Computed values

Q: What does r²SCAN+rVV10 give for NaBa4As3O (I4/mcm)?
A: The mean atomic volume is 29.8 Å^3/atom.

Q: What does DFT (r2SCAN) give for Ti7Ga5 (P4/mmm)?
A: The mean atomic volume is 15.7 Å^3/atom.

Q: What does DFT (PBE) give for CuCl2 (C2/m)?
A: The mean atomic volume is 28.0 Å^3/atom.

Task: estimate the r²SCAN+U result for Mn3(CO3)F5 (P-62m).
Answer: mean atomic volume 11.5 Å^3/atom

Q: What does DFT (PBEsol) give for Na2MgC4 (P42/nmc)?
A: The mean atomic volume is 17.4 Å^3/atom.

Q: What does DFT (PBE) give for LiCaAuSn (F-43m)?
A: The mean atomic volume is 20.9 Å^3/atom.

Q: What does DFT (r2SCAN) give for Be3H4F2 (P1)?
A: The mean atomic volume is 10.1 Å^3/atom.

Task: estimate the DFT (r2SCAN) result for RbCd3RhO5 (R3m) (nonmagnetic calculation).
Answer: mean atomic volume 13.6 Å^3/atom